Simulation summary

| Compound | Symmetry | System | Method | Phonon frequency at which cumulative κ_lat reaches 50% of the total [cm⁻¹] | Phonon frequency at which cumulative κ_lat reaches 90% of the total [cm⁻¹] |
|---|---|---|---|---|---|
| L21 Ru2TiSi | - | absolute temperature 300 K | r²SCAN | 156 | 266 |
| Hg3VS2F6 | C2/m | at 300 K | r²SCAN+U+rVV10 | 30 | 109 |
| BaSnO2 | P21/c | at 300 K | r²SCAN | 35 | 353 |
| delta1-LiZnPO4 | - | absolute temperature 300 K | r²SCAN | 48 | 91 |